When (cyclopentadienyl)tris(dimethylamido)hafnium adsorbed on a full inhibitor layer of (dimethylamino)dimethyl(octyl)silane (bound by SiMe2(nOct)(NMe2) → SiC11H26N* + CH3*; 1.3 per nm²), less one molecule per cell, on clean tungsten (110) surface (slab cell with a surface area of 1.48 nm²) is calculated with transition-state theory on r2SCAN+rVV10 (remark: not checked against measurements; the inhibitors move aside, over an unknown barrier; with estimated vibrations), the Arrhenius activation energy E_a,des for desorption of the intact molecule, T = 250 °C is 2.22 eV, the log10 A (s⁻¹), molecular desorption, 250 °C is 24.0, the log10 k_des (k_des in s⁻¹) for desorption of the intact molecule at 150 °C is -2.4, the log10 k_des (k_des in s⁻¹) for desorption of the intact molecule at 250 °C is 2.7 and the log10 k_des (k_des in s⁻¹) for desorption of the intact molecule at 350 °C is 6.1.
When dicarbonyl(cyclopentadienyl)cobalt adsorbed on a full inhibitor layer of bis(dimethylamino)dimethylsilane (bound by SiMe2(NMe2)2 + H* → SiC4H12N* + C2H7N; 2.1 per nm²), less one molecule per cell, on a-SiO2 slab with 4.1 surface OH per nm² (slab cell with a surface area of 1.45 nm²) is calculated with transition-state theory on rev-vdW-DF2//r2SCAN+rVV10 (remark: not checked against measurements; one patch of a glass that a learned potential made; the reference layer relaxed to a lower form; the slab has a lower form; with estimated vibrations), the Arrhenius activation energy E_a,des for desorption of the intact molecule, T = 250 °C is 0.48 eV, the log10 k_des (k_des in s⁻¹) for desorption of the intact molecule at 150 °C is 11.4 and the log10 k_des (k_des in s⁻¹) for desorption of the intact molecule at 250 °C is 12.5.
We ran transition-state theory on rev-vdW-DF2//r2SCAN+rVV10 on HfCl4 adsorbed on a full inhibitor layer of imidazole (bound by imidazole + OH* → C3H3N2* + H2O; 3.3 per nm²) on a-HfO2 slab with 6.7 surface OH per nm² (slab cell with a surface area of 1.19 nm²) (remark: not checked against measurements; one patch of a glass that a learned potential made; with estimated vibrations) and found that its Arrhenius activation energy E_a,des for desorption of the intact molecule, T = 250 °C is 1.92 eV, its log10 k_des (k_des in s⁻¹) for desorption of the intact molecule at 150 °C is -4.3, its log10 k_des (k_des in s⁻¹) for desorption of the intact molecule at 250 °C is 0.0 and its log10 k_des (k_des in s⁻¹) for desorption of the intact molecule at 350 °C is 3.0.
We ran transition-state theory on optB88-vdW//r2SCAN+rVV10 on dicarbonyl(cyclopentadienyl)(ethyl)ruthenium adsorbed on pristine TiN(100) (slab cell with a surface area of 1.16 nm²) (remark: not checked against measurements) and found that its Arrhenius activation energy E_a,des for desorption of the intact molecule, T = 250 °C is 1.49 eV, its log10 k_des (k_des in s⁻¹) for desorption of the intact molecule at 150 °C is 1.7, its log10 k_des (k_des in s⁻¹) for desorption of the intact molecule at 250 °C is 5.1, its log10 k_des (k_des in s⁻¹) for desorption of the intact molecule at 350 °C is 7.4 and its log10 k_des (k_des in s⁻¹) for desorption of the intact molecule at 450 °C is 9.1.